* AsBrCdHg (Pmc21, No. 26): r²SCAN+rVV10 ΔEf -0.41 eV/atom